Simulation summary

formula & case & functional & remark & result \\
\hline
Σ5 (210)[001] symmetric tilt grain boundary in fluorite NiSi2 & - & DFT (r2SCAN) & not checked against measurements; a lower structure may exist; the cut leaves faces that lie above the crystal's plain ones & work of separation of the interface 2.13 J m⁻² \\
Σ73 (981)[-111] symmetric tilt grain boundary in bcc Mo & - & DFT (PBEsol) & not checked against measurements & work of separation of the interface 5.02 J m⁻² \\
D023 Al3Zr(114) / 7.7 Cl atoms per nm² / D023 Al3Zr(114) junction & order bottom → top, close-packed rows parallel, leads in twin relation & DFT (PBEsol) & the same calculation in r2SCAN missed its lab check; an idealized interface; the parted faces rebuild; a lower structure may exist & interface-stack work of separation, weakest plane 0.49 J m⁻² \\
(20-23)[1-210] symmetric tilt grain boundary in AlB2-type TiB2 & - & DFT (r2SCAN) & not checked against measurements; the cut leaves faces that lie above the crystal's plain ones & work of separation of the interface 4.96 J m⁻² \\
Σ5 (430)/(100)[001] asymmetric tilt grain boundary in CsCl-type IrAl & - & DFT (r2SCAN) & not checked against measurements & work of separation of the interface 3.44 J m⁻² \\
Σ19 (331)[1-10] symmetric tilt grain boundary in diamond-cubic Ge & - & DFT (PBEsol) & not checked against measurements; may not be converged & work of separation of the interface 2.07 J m⁻² \\
Σ3(22$\bar{1}$)/(001)[1$\bar{1}$0] asymmetric tilt GB in diamond cubic Si & - & DFT (r2SCAN) & not checked against measurements & work of separation of the interface 2.59 J m⁻² \\
Si-terminated fluorite CoSi$_2$(111) homojunction at an interfacial C coverage of 3.3 atoms nm⁻² & bottom-up layer sequence, 0° between close-packed rows, leads aligned with one another & DFT (r2SCAN) & this method missed its lab check; an idealized interface; a lower structure may exist & interface-stack work of separation, weakest plane 3.26 J m⁻² \\
(42$\bar{6}$1) twin boundary of WC (WC structure) & - & DFT (r2SCAN) & not checked against measurements; a lower structure may exist; may not be converged & work of separation of the interface 4.19 J m⁻² \\
hcp-Ru symmetric tilt GB, GB plane (11$\bar{2}$4), tilt axis [1$\bar{1}$00] & - & DFT (PBEsol) & not checked against measurements & work of separation of the interface 5.40 J m⁻² \\
Σ9 (114)[1-10] symmetric tilt grain boundary in rock-salt TaC & - & RPBE & not checked against measurements & work of separation of the interface 2.54 J m⁻² \\
(21$\bar{3}$1) twin boundary in WC-type MoP & - & DFT (r2SCAN) & not checked against measurements & work of separation of the interface 3.20 J m⁻² \\
bcc W(110)/fcc Cu(111) interface with 7 N atoms/nm² & from bottom to top, interface supercell of 14:18 surface cells, strain no more than 1.3%, close-packed rows 6° off those of the crystal before & DFT (PBEsol) & the same calculation in r2SCAN missed its lab check; an idealized interface; a lower structure may exist & interface-stack work of separation, weakest plane 2.15 J m⁻² \\
Σ3 (22$\bar{1}$)/(001)[1$\bar{1}$0] asymmetric tilt grain boundary in fcc Cu & - & DFT (r2SCAN) & not checked against measurements & work of separation of the interface 2.88 J m⁻² \\
CsCl-type NiAl(110)–Cl–CsCl-type NiAl(110) junction with 12.1 Cl atoms per nm² & stack given from the bottom upwards, close-packed rows aligned & DFT (PBEsol) & the same calculation in r2SCAN missed its lab check; an idealized interface; the parted faces rebuild; a small or negative work is unsure; a lower structure may exist & interface-stack work of separation, weakest plane 0.00 J m⁻² \\
C11b MoSi$_2$(110)/B/C11b MoSi$_2$(110) junction with 7.1 B atoms/nm² & stack given from the bottom upwards, close-packed rows aligned & DFT (r2SCAN) & this method missed its lab check; an idealized interface; a lower structure may exist & interface-stack work of separation, weakest plane 3.41 J m⁻² \\
hcp-Ti symmetric tilt GB, GB plane (20$\bar{2}$1), tilt axis [1$\bar{2}$10] & - & RPBE & not checked against measurements & work of separation of the interface 3.29 J m⁻² \\
the C54 TiSi2(001) / 6.8 O atoms per nm² / C54 TiSi2(001) junction & listed from the bottom up, close-packed rows parallel, with a the shortest axis and c the longest & DFT (PBEsol) & the same calculation in r2SCAN missed its lab check; an idealized interface; the parted faces rebuild; a lower structure may exist & interface-stack work of separation, weakest plane 1.86 J m⁻² \\
Rh/Rh via interface, fcc (111) on both sides, with 7.1 B atoms/nm² at the interface & order bottom → top, close-packed rows parallel, leads in twin relation & DFT (r2SCAN) & this method missed its lab check; an idealized interface; it has moments that may be an artifact & interface-stack work of separation, weakest plane 4.05 J m⁻² \\
the Σ13 (431)[-111] symmetric tilt grain boundary in L12 Al3Sc & - & RPBE & not checked against measurements & work of separation of the interface 1.77 J m⁻² \\
Σ65 (11 3 0)[001] symmetric tilt grain boundary in bcc Ta & - & DFT (r2SCAN) & not checked against measurements & work of separation of the interface 3.99 J m⁻² \\
[1$\bar{1}$0]-axis Σ3 (44$\bar{5}$)/($\bar{2}$$\bar{2}$7) asymmetric tilt CSL boundary in W (bcc) & - & DFT (PBEsol) & not checked against measurements & work of separation of the interface 6.85 J m⁻² \\
Σ41 (910)[001] symmetric tilt grain boundary in bcc Nb & - & DFT (PBEsol) & not checked against measurements; may depend on the cell's size & work of separation of the interface 4.59 J m⁻² \\
hcp-Re symmetric tilt GB, GB plane (30$\bar{3}$4), tilt axis [1$\bar{2}$10] & - & DFT (r2SCAN) & not checked against measurements; the work of separation may be too high; may not be converged; may depend on the cell's size & work of separation of the interface 5.88 J m⁻² \\
D513 Ni2Al3(11-20) / 3 O atoms per nm² / D513 Ni2Al3(11-20) junction & stack given from the bottom upwards, close-packed rows aligned & DFT (PBEsol) & the same calculation in r2SCAN missed its lab check; an idealized interface & interface-stack work of separation, weakest plane 3.41 J m⁻² \\
the Σ17 (530)[001] symmetric tilt grain boundary in C11b WSi2 & - & RPBE & not checked against measurements & work of separation of the interface 2.93 J m⁻² \\
(50$\bar{5}$2) twin boundary in WC-type TaN & - & DFT (r2SCAN) & not checked against measurements; a lower structure may exist & work of separation of the interface 3.34 J m⁻² \\
hcp-Hf symmetric tilt GB, GB plane (10$\bar{1}$4), tilt axis [1$\bar{2}$10] & - & RPBE & not checked against measurements; may depend on the cell's size & work of separation of the interface 2.75 J m⁻² \\
the (100) twin boundary in monoclinic ZrO2 & - & DFT (r2SCAN) & not checked against measurements & work of separation of the interface 3.38 J m⁻² \\
hcp-Zr symmetric tilt GB, GB plane (30$\bar{3}$2), tilt axis [1$\bar{2}$10] & - & RPBE & not checked against measurements; a lower structure may exist; may depend on the cell's size & work of separation of the interface 2.56 J m⁻² \\
Al/Al via interface, fcc (111) on both sides, with 8 F atoms/nm² at the interface & order bottom → top, close-packed rows parallel, leads in twin relation & RPBE & the same calculation in r2SCAN missed its lab check; an idealized interface; the parted faces rebuild; a small or negative work is unsure & interface-stack work of separation, weakest plane 0.10 J m⁻² \\
the fcc Cu(111) / 2.7 O atoms per nm² / hcp Ru(0001) junction & listed from the bottom up, matched at 13:12 surface cells, strained by up to 1.4%, each crystal's close-packed rows turned from the last one's by 16° & DFT (PBEsol) & the same calculation in r2SCAN missed its lab check; an idealized interface; a lower structure may exist & interface-stack work of separation, weakest plane 2.65 J m⁻² \\